Simulation summary

When ZrTiO4 (orthorhombic, Pbcn) is measured, the density is 5.15 g/cm³ (theoretical density from unit cell). Within r2SCAN meta-GGA, ZrTiO4 (P2/c) is found to have a mass per unit volume of 5.30 g/cm3, a formation energy with respect to competing phases of 5 meV per atom and a cohesive energy of 7.15 eV atom⁻¹.
Within r2SCAN meta-GGA, Cu3InO6 (P21/c) is found to have a magnetic moment per atom of 0.0 μB/atom.
Co4Pd (I4/m) was studied in r2SCAN+rVV10, where its incompressibility equals 209 GPa.
Be4BP (Pnma) was studied in HSE06 hybrid DFT, where its calculated energy gap equals 0.0 eV.
Co6GaGe (P-6m2) was studied in r2SCAN meta-GGA, where its largest atom-resolved magnetic moment equals 1.78 μB, its saturation magnetization equals 1.23 T, its absolute DOS spin polarization at E_F equals 53 % and its E(lowest non-FM order) − E(FM) equals 21 meV per magnetic atom.
the Ti2NiB3 (001) surface (Pmmm) (nonmagnetic calculation) was studied in r2SCAN meta-GGA, where its surface energy σ equals 3.0 J/m².
Within r2SCAN meta-GGA, the NbSi (010) surface (Cmcm) is found to have a surface energy σ of 1.7 J/m².
Sc2ZrCu (Cmcm) was studied in r2SCAN meta-GGA, where its magnetic moment per atom equals 0.0 μB/atom.
When CuO (monoclinic, C2/c) is measured, the formation enthalpy is -155.2 kJ/mol (298 K). Within r2SCAN+U, copper monoxide (Pbam) is found to have a formation energy of -0.8 eV atom⁻¹.
Within r2SCAN meta-GGA, Zr9C (P63/mmc) is found to have a volume per atom of 22 Å³ per atom.
YSc2O4 (Pm) was studied in r2SCAN meta-GGA, where its magnetic moment per atom equals 0.0 μB/atom.
Within r2SCAN meta-GGA, Rh5B2 (P-6m2) (no spin) is found to have a formation energy of -0.1 eV atom⁻¹.
CuCdO2 (Pmma) was studied in r2SCAN+U, where its mass per unit volume equals 7.38 g/cm3.
C15 YFe2 (Fd-3m) was studied in r2SCAN meta-GGA, where its volume per atom equals 17 Å³ per atom.
Sc4B3Bi (Cmmm) was studied in r2SCAN meta-GGA (remark: the magnetic order is undecided), where its magnetic moment per atom equals 0.1 μB/atom.
Mn2Co4AlSi (R-3m) was studied in r2SCAN meta-GGA, where its incompressibility equals 219 GPa.